When a regular Si atom (as a self-trapping site) near the interface of SiO2 on Si3N4 (at a depth of 5.4 Å in amorphous Si3N4 from interface 1, 4-fold coordinated by N) is calculated with DFT-HSE06 (remark: one site in one model; the carrier is trapped on other atoms nearby), the integrated spin density in charge state -2 is 0.00 μB. We ran DFT-HSE06 on a C vacancy near the interface of SiO2 on 4H-SiC(11-20) (0.7 Å into the 4H-SiC from interface 1, at a site bonded to 4 Si) (remark: one site in one model) and found that its integrated spin density in charge state -2 is 0.00 μB and its d(Si–Si), shortest across the vacancy in the -2 charge state is 2.37 Å. We ran DFT-HSE06 on fluorine interstitial close to the amorphous HfO2/amorphous InGaZn4O7 interface (6.1 Å into the amorphous InGaZn4O7 from interface 1, bonded to 1 In + 1 Zn at charge -1) (remark: one site in one model) and found that its integrated spin density in charge state -1 is 0.00 μB, its shortest bond distance from the F atom, to a neighbouring Zn, charge state -1 is 2.089 Å and its IAO-based partial atomic charge on F at total charge -1 is -0.67 e. When an O vacancy with added 2 H near the interface of HfO2/SiO2 on Si0.75Ge0.25(001) strained to Si (1.3 Å into the amorphous SiO2 from interface 1, the upper (001) face of Si0.75Ge0.25 against SiO2) is calculated with DFT-HSE06 (remark: one site in one model), the integrated spin density in charge state +2 is 0.00 μB. When interstitial H near the Al2O3/In0.5Ga0.5As(110) interface (8.0 Å into the In0.5Ga0.5As from interface 2, the lower (110) face of In0.5Ga0.5As against Al2O3, bonded to 1 As at charge +1, bonded to 1 Ga at charge -1) is calculated with DFT-HSE06 (remark: one site in one model), the integrated spin density in charge state -1 is 0.00 μB, the shortest bond distance from the H atom, to a neighbouring Ga, charge state -1 is 1.655 Å and the IAO-based partial atomic charge on H at total charge -1 is -0.19 e. When N on Si's site with added H near the interface of SiO2 on Si0.75Ge0.25(001) strained to Si (8.1 Å from interface 1 on the Si0.75Ge0.25 side) is calculated with DFT-HSE06 (remark: one site in one model), the integrated spin density in charge state +1 is 1 μB and the Hirshfeld spin on the main spin-bearing atom, Si, q = +1 is 0.42 μB. We ran DFT-r2SCAN on an extra Ni atom in hydrogenated amorphous silicon carbide (SiC:H) with 42% H (q = 0 e, averaged over the simulation cells) (remark: the glass is a bond-switching model) and found that its net magnetic moment (spin) before the hop is 0.0 μB, its first-neighbor distance of Ni at the starting point of the migration path is 1.77 Å and its strain energy of the amorphous host at the initial state of the hop is 1.78 eV. When an S vacancy with added 2 F near the interface of amorphous Al2O3 on monolayer MoS2 (1.5 Å into the monolayer MoS2 from interface 1) is calculated with HSE06+D3(BJ) (remark: one site in one model; its depth differs with its charge), the integrated spin density in charge state -1 is 1 μB and the Hirshfeld spin on the main spin-bearing atom, Mo, q = -1 is 0.79 μB. We ran DFT-HSE06 on Ni substituting for S in free-standing monolayer 1T-SnS2 (remark: the same atoms are lower as another defect; may be a broken-symmetry spin state; such sites, shapes and spins missed their lab check) and found that its M_tot (spin only, q = 0) is 0.0 μB. We ran rev-vdW-DF2 on r2SCAN+rVV10 geometries on one Br atom on free-standing monolayer H-phase WS2 with the closest cross-face pair of S vacancies (landing-site geometry) and found that its total m_spin is 1 μB. When Ga substituting for Al near the interface of Al2O3 on Al0.25Ga0.75N(0001) (Al0.25Ga0.75N(0001)/a-Al2O3, Ga face, interface 1, 2.8 Å into a-Al2O3, site coordinated by 6 O) is calculated with DFT-HSE06 (remark: one site in one model), the integrated spin density in charge state 0 is 0.00 μB, the shortest bond distance from the Ga atom, to a neighbouring O, charge state 0 is 1.855 Å and the IAO-based partial atomic charge on Ga at total charge 0 is 1.11 e. When Zn_Hf near the a-HfO2/a-InGa3Zn2O8 interface (at a depth of 1.3 Å in amorphous HfO2 from interface 2, 6-fold coordinated by O) is calculated with DFT-HSE06 (remark: one site in one model; a broken-symmetry spin state), the integrated spin density in charge state +1 is 1 μB, the shortest bond distance from the Zn atom, to a neighbouring O, charge state +1 is 1.976 Å, the IAO-based partial atomic charge on Zn at total charge +1 is 1.52 e and the Hirshfeld spin on the main spin-bearing atom, O, q = +1 is 0.68 μB. We ran DFT-HSE06 on H interstitial near the Ge(001) interface with GeO2 (amorphous GeO2 layer, 0.3 Å away from interface 2, bonded to 1 oxygen atom(s) when the charge is +1 and 1 when it is -1) (remark: one site in one model; the H stays a proton, with its electrons on the stack's own atoms) and found that its integrated spin density in charge state -1 is 0.00 μB, its shortest bond distance from the H atom, to a neighbouring O, charge state -1 is 0.980 Å and its IAO-based partial atomic charge on H at total charge -1 is 0.37 e. When oxygen vacancy (V_O) in the vicinity of the Al2SiO5/GaN(0001) interface (3.3 Å on the Al2SiO5 side of interface 2 (N-face GaN(000-1)/a-Al2SiO5), 1 Al + 1 Si coordinated site) is calculated with DFT-HSE06 (remark: one site in one model), the integrated spin density in charge state 0 is 0.00 μB and the shortest interatomic distance across the vacant site, Si-Al, for charge state q = 0 is 2.59 Å. When interstitial La in a-SiOₓ with stoichiometry parameter x = 1.75 (q = +1 e, averaged over the simulation cells) is calculated with DFT-r2SCAN (remark: the glass is a bond-switching model), the saddle-point net spin moment for migration is 0.0 μB, the closest-atom distance from La in the transition-state configuration for migration is 2.15 Å and the strain energy of the amorphous host at the migration saddle point is 6.10 eV. When interstitial Co in a-SiOₓ with stoichiometry parameter x = 1.5 (charge 0 e, most stable site in each amorphous cell, cell-averaged) is calculated with DFT-r2SCAN (remark: the glass is a bond-switching model), the N↑ − N↓ is 1 μB. When H interstitial near the Si(110) interface with SiO2 (depth of 3.0 Å in amorphous SiO2 from interface 2, 1 O neighbor(s) in charge state +1, 1 Si neighbor(s) in charge state -1) is calculated with DFT-HSE06 (remark: one site in one model), the integrated spin density in charge state +1 is 0.00 μB, the shortest bond distance from the H atom, to a neighbouring O, charge state +1 is 0.997 Å and the IAO-based partial atomic charge on H at total charge +1 is 0.43 e. We ran DFT-HSE06 on a silicon monovacancy near the interface of HfO2 with the (001) face of silicon (8.5 Å into the Si from interface 2, the lower (001) face of Si against HfO2, at a site bonded to 4 Si) (remark: one site in one model) and found that its integrated spin density in charge state -1 is 1 μB, its d(Si–Si), shortest across the vacancy in the -1 charge state is 2.70 Å and its Hirshfeld spin on the main spin-bearing atom, Si, q = -1 is 0.41 μB. We ran DFT-HSE06 on a Ga vacancy near the interface between SiO2 and GaN(1-100) (6.2 Å deep in GaN, measured from interface 2, 4-fold coordinated by N) (remark: one site in one model) and found that its integrated spin density in charge state -1 is 2 μB, its d(N–N), shortest across the vacancy in the -1 charge state is 3.44 Å and its Hirshfeld spin on the main spin-bearing atom, N, q = -1 is 0.74 μB. We ran DFT-HSE06 on N_O near the a-HfO2/a-In3GaZn2O8 interface (interface 1, depth 0.5 Å into a-HfO2, CN(Hf) = 2, CN(In) = 1, CN(Zn) = 1) (remark: one site in one model) and found that its integrated spin density in charge state +1 is 0.00 μB, its shortest bond distance from the N atom, to a neighbouring O, charge state +1 is 1.495 Å and its IAO-based partial atomic charge on N at total charge +1 is -0.77 e. We ran DFT-HSE06 on O-deficient site (V_O) with added H close to the a-La2O3/a-SiO2 interface (within non-crystalline SiO2, 6.0 Å from interface no. 1) (remark: one site in one model) and found that its integrated spin density in charge state -1 is 0.00 μB, its shortest bond distance from the H atom, to a neighbouring Si, charge state -1 is 1.459 Å and its IAO-based partial atomic charge on H at total charge -1 is -0.16 e. We ran DFT-HSE06 on substitutional tungsten (W_Ga) with additional hydrogen near the a-HfO2/a-InGaZnO4 heterointerface (within non-crystalline InGaZnO4, 1.4 Å from interface no. 1) (remark: one site in one model) and found that its integrated spin density in charge state +4 is 0.00 μB. When interstitial O near the interface of orthorhombic Hf0.5Zr0.5O2(100) on amorphous SiO2 (0.4 Å into the orthorhombic Hf0.5Zr0.5O2 from interface 1, bonded to 1 Hf + 2 O at charge +2, bonded to 1 Hf + 1 Si + 1 Zr at charge -2) is calculated with DFT-HSE06 (remark: one site in one model; the defect moves or rebonds away from this site), the integrated spin density in charge state 0 is 0.00 μB, the shortest bond distance from the O atom, to a neighbouring Si, charge state 0 is 1.605 Å and the IAO-based partial atomic charge on O at total charge 0 is -0.86 e. We ran DFT-HSE06 on W on Ga's site with added H near the interface of amorphous Al2O3 on β-Ga2O3(-201) (0.3 Å from interface 1 on the β-Ga2O3 side) (remark: one site in one model) and found that its integrated spin density in charge state -1 is 1 μB and its Hirshfeld spin on the main spin-bearing atom, W, q = -1 is 0.76 μB. When (V_O + F) near the interface of amorphous SiO2 with overlying orthorhombic HfO2(100) (within orthorhombic-phase HfO2 at a distance of 0.3 Å from interface 1) is calculated with DFT-HSE06 (remark: one site in one model), the integrated spin density in charge state +1 is 0.00 μB, the shortest bond distance from the F atom, to a neighbouring Hf, charge state +1 is 2.109 Å and the IAO-based partial atomic charge on F at total charge +1 is -0.49 e. When a near-interface V_O–H complex for HfO2/SiO2 on Si(001) in model 2 (1.0 Å from the upper (001) face of Si, interface 1, into amorphous SiO2) is calculated with DFT-HSE06 (remark: one site in one model), the integrated spin density in charge state -1 is 0.00 μB, the shortest bond distance from the H atom, to a neighbouring Si, charge state -1 is 1.454 Å and the IAO-based partial atomic charge on H at total charge -1 is -0.17 e. When interstitial H near the interfaces of Hf0.5Zr0.5O2 on an interfacial SiO2 layer on Si(001) (interface 2, first SiO2/Hf0.5Zr0.5O2 contact, site 2.3 Å inside a-Hf0.5Zr0.5O2, coordinated by 1 O at q = +1, by 2 Hf at q = -1) is calculated with DFT-HSE06 (remark: one site in one model), the integrated spin density in charge state +1 is 0.00 μB, the shortest bond distance from the H atom, to a neighbouring O, charge state +1 is 0.962 Å and the IAO-based partial atomic charge on H at total charge +1 is 0.40 e. We ran DFT-HSE06 on interstitial Si near the interface of Si4O5N2 on Si(001) (0.3 Å from interface 1 on the a-Si4O5N2 side, q = +2: 1 N + 3 Si neighbours, q = -2: 1 O + 2 Si neighbours) (remark: one site in one model; a charge may be bound only by the small cell) and found that its integrated spin density in charge state -1 is 1 μB, its shortest bond distance from the Si atom, to a neighbouring O, charge state -1 is 1.637 Å, its IAO-based partial atomic charge on Si at total charge -1 is 1.04 e and its Hirshfeld spin on the main spin-bearing atom, Si, q = -1 is 0.26 μB. When gallium interstitial close to the amorphous Al2O3/amorphous InGa3Zn2O8 interface (6.8 Å into the amorphous InGa3Zn2O8 from interface 1, bonded to 4 O at charge +3, bonded to 1 In + 3 O at charge +1) is calculated with DFT-HSE06 (remark: one site in one model), the integrated spin density in charge state +1 is 0.00 μB, the shortest bond distance from the Ga atom, to a neighbouring O, charge state +1 is 1.867 Å and the IAO-based partial atomic charge on Ga at total charge +1 is 0.67 e. We ran DFT-HSE06 on a Ga vacancy with added 3 H near the interface of amorphous Al2O3 on amorphous InGaZnO4 (2.2 Å into the amorphous InGaZnO4 from interface 1) (remark: one site in one model) and found that its integrated spin density in charge state +1 is 1 μB and its Hirshfeld spin on the main spin-bearing atom, O, q = +1 is 0.67 μB.